First-principles data

compound & functional & remark & result \\
\hline
non-crystalline Ga-Zn-Sn-O (cation ratio Ga:Zn:Sn = 63:32:5) & r2SCAN+rVV10 & a learned potential made the glass & electronic dielectric constant 3.70; relative permittivity ε$_{r}$ (static) 11.6 \\
amorphous C87B13 at 2.632 g/cm³ & r2SCAN+rVV10 & a learned potential made the glass & E-modulus 403.653 GPa; average number of nearest neighbors per atom 3.408; mean bond length ⟨d⟩ 1.513 angstrom; formation energy E$_{f}$ 0.549 eV per atom; p 4.106 GPa \\